First-principles data

compound; space group; system; functional; remark; result
Sm2Mo2O7; I4_1/a, No. 88; -; r²SCAN+U; -; "mean on site force constant (Sm) 194 N/m; mean on site force constant (Mo) 402 N/m; mean on site force constant (O) 189 N/m"
TeSe2; P2_1, No. 4; -; r²SCAN; -; "refractive indices for light polarised (along z) 2.793; refractive indices for light polarised (along b) 3.479; refractive indices for light polarised (along a) 3.798"
Ba2MgSi2O7; P-421m; at 600 K; r²SCAN; -; "frequency below which heat is carried (50%) 47 cm-1; frequency below which heat is carried (90%) 372 cm-1"
Cr3C2; Cmcm, No. 63; -; r²SCAN; -; nearest neighbours (Cr–C) 1.94 Å
CaNiRuO6; C2, No. 5; at 300 K; r²SCAN+U; -; "lattice thermal conductivity (a) 6.5 W/(m K); lattice thermal conductivity (b) 5.4 W/(m K); lattice thermal conductivity (c) 3.1 W/(m K)"
BaCu2SnSeS3; P1; -; r²SCAN+rVV10 and r²SCAN; signs depend on the cell's orientation; "piezoelectric stress coefficient (e31) 0.01 C/m²; piezoelectric stress coefficient (e32) -0.02 C/m²; piezoelectric stress coefficient (e33) 0.32 C/m²; piezoelectric stress coefficient (e34) 0.02 C/m²; piezoelectric stress coefficient (e35) -0.09 C/m²; piezoelectric stress coefficient (e36) 0.10 C/m²"
SrTa4O11; P6_322, No. 182; -; r²SCAN; -; "strongest Raman line 147 cm-1; strongest Raman line percent of area 30; strongest Raman line efficiency 240 ×10⁻⁹ per cm per sr; total Raman efficiency 800 ×10⁻⁹ per cm per sr; mean electronic permittivity 4.77"
CsPd2F5; Imma, No. 74; -; r²SCAN; -; "mean phonon frequency (Cs) 60 cm-1; mean phonon frequency (Pd) 174 cm-1; mean phonon frequency (F) 279 cm-1"